Computed values

Task: estimate the mBEEF result for InB4P4Sb (Imm2, #44) (remark: doubtful: it includes the strain energy of another functional's geometry).
Answer: formation energy 0.0 eV/atom

Task: estimate the HSE result for CaMg5Se6 (C2/m, #12) (+1.6% biaxial strain in the (100) plane, other dimensions held).
Answer: calculated smallest direct gap 3.132 eV, hole mass (harmonic mean over directions) 0.400 m_e, energy relative to the unstrained cell 5.016 meV/atom and mean in-plane stress, positive in tension 2.295 GPa

Task: estimate the PBEsol+DMFT result for Sc4TaNbCo6 (I4/mmm).
Answer: largest lasting moment of a d shell in the paramagnet 0.480 μB, largest instantaneous moment of a d shell 1.752 μB and mass enhancement of the quasiparticles 1.650

Q: What does HSE give for Cr2PdTe6 (P-31m) (at 2 GPa)?
A: The calculated band gap is 0.0 eV.

Q: What does optB86b-vdW give for TiNb4C4 (I4/m, #87) (+2% uniaxial strain along [110])?
A: The density of states within about 0.2 eV of the Fermi level is 0.491 states/eV per atom.

Q: What does HSE give for Ti4Ge2SnPb (P2/m, #10)?
A: The formation energy is -0.3 eV/atom.

Q: What does PET-OMat-S+D3(BJ) (machine-learned potential) give for Ga2AlP3 (Cm, #8)?
A: The formation energy is -0.5 eV/atom.

Task: estimate the r²SCAN result for LiAg2SbSe4 (P-42m, #111) (remark: without LO-TO splitting).
Answer: highest zone-center phonon 354 cm-1

Task: estimate the GFN1-xTB (tight binding) result for SnSi5 (P2/c, #13) (remark: without LO-TO splitting).
Answer: highest zone-center phonon 470 cm-1

Task: estimate the r2SCANh result for CuNCO (Cm, #8) (+3.6% uniaxial strain along [010], other dimensions held).
Answer: calculated band gap 3.4 eV

Q: What does HSE give for Sc3FeS6 (R-3, #148) (spins ferromagnetic) (remark: doubtful)?
A: The calculated band gap is 0.6 eV.

Q: What does GGA-PBEsol give for Hf6ZrTiN2 (P4/mmm)?
A: The elastic constant C33 is 258.2 GPa, the elastic constant C44 is 99.27 GPa, the Poisson's ratio (Hill average) is 0.262, the longitudinal speed of sound in a polycrystal is 4.845 km/s, the transverse speed of sound in a polycrystal is 2.751 km/s and the elastic Debye temperature is 351.1 K.

Task: estimate the r²SCAN result for CoNiSn6 (R-3).
Answer: volume 23 Å³/atom

Task: estimate the r²SCAN result for Hf2Co2Cu (P4/mbm, #127) (on the lattice of Hf2Co2Au).
Answer: elastic constant C33 178.1 GPa, elastic constant C44 63.52 GPa, Poisson's ratio (Hill average) 0.363, longitudinal speed of sound in a polycrystal 4.048 km/s, transverse speed of sound in a polycrystal 1.875 km/s and elastic Debye temperature 251.5 K

Q: What does SCAN give for Ge4P5N3 (R3) (on the lattice of Sn4P5N3)?
A: The calculated band gap is 0.0 eV.

Q: What does GGA-PBEsol give for NaAlSe2 (I-42d, #122)?
A: The hole mass (harmonic mean over directions) is 0.549 m_e, the elastic constant C11 is 66.48 GPa, the elastic constant C12 is 24.83 GPa, the elastic constant C13 is 26.33 GPa and the elastic constant C33 is 23.97 GPa.

Q: What does PET-MAD-S 1.6 (machine-learned potential) give for AgScPt2Ga2 (P-3m1)?
A: The bulk modulus is 133 GPa.

Task: estimate the GGA-PBEsol result for Ba2SnBi5 (I4mm, #107).
Answer: volume 33 Å³/atom

Task: estimate the r²SCAN result for Mg2OS (I-42d) (remark: doubtful).
Answer: hole mass (harmonic mean over directions) 3.268 m_e

Task: estimate the rev-vdW-DF2 result for ZrPt2Se6 (C2/m, #12).
Answer: volume 23 Å³/atom

In experiments on unstrained SiC (6H, P63mc), the refractive index is 2.6 (visible range).
Q: What does r²SCAN give for moissanite-6H (silicon carbide) (+1.5% shear strain between [1-100] and [11-20])?
A: The onset of strong absorption (10 per μm) is 5.050 eV, the reflectance at 589 nm is 20.44 %, the refractive index at 589 nm is 2.651, the extinction coefficient at 589 nm is 0.000, the refractive index at 193 nm is 3.970 and the extinction coefficient at 193 nm is 1.247.

Task: estimate the r²SCAN result for WCrSi3C5 (P3m1, #156).
Answer: calculated band gap 0.0 eV

Task: estimate the r2SCAN+SOC result for MoAg4 (I4/mmm) (on the lattice of MoPt4).
Answer: calculated band gap 0.0 eV

Task: estimate the TPSS result for W3Cr3C2N4 (P3m1, #156).
Answer: density of states within about 0.4 eV of the Fermi level 0.625 states/eV per atom, spin polarisation near the Fermi level 36.29 % and largest spin moment on one atom 2.681 μB

Task: estimate the PET-OMat-S (machine-learned potential) result for TiV3Co4Si4 (Pm, #6).
Answer: lowest optical phonon at the zone centre (negative if imaginary) 140.3 cm⁻¹

Task: estimate the r²SCAN result for MgSnF6 (Fm-3m) (on the lattice of MgTiF6).
Answer: calculated band gap 6.5 eV

Task: estimate the GGA-PBEsol result for NbCo3Si2 (P4/mmm).
Answer: volume 11 Å³/atom

Task: estimate the r²SCAN result for Pd3Cu7 (C2/m, #12).
Answer: shortest distance from Cu to its first shell of neighbours 2.547 Å and longest distance from Cu to its first shell of neighbours 2.667 Å

Q: What does GGA-PBEsol give for Rh8Ge (I4/mmm)?
A: The density is 12.15 g/cm³, the mean distance to the nearest neighbour is 2.672 Å, the lattice constant a is 8.027 Å, the lattice constant c is 3.801 Å and the mean distance from the Rh site to its 12 nearest neighbours is 2.679 Å.

Q: What does r²SCAN give for SrCa4Ag5 (P4/mmm, #123)?
A: The volume is 26 Å³/atom.

Q: What does PET-OMAD-S (machine-learned potential) give for YNiAl3 (Pnma, #62) (+1.5% uniaxial strain along [010], other dimensions held)?
A: The energy relative to the unstrained cell is 1.973 meV/atom and the uniaxial stress, positive in tension is 2.416 GPa.

Q: What does r²SCAN give for CaCoPdGe2 (I-4m2, #119)?
A: The lattice constant a is 4.160 Å, the lattice constant c is 10.17 Å, the density is 6.617 g/cm³ and the mean distance to the nearest neighbour is 2.585 Å.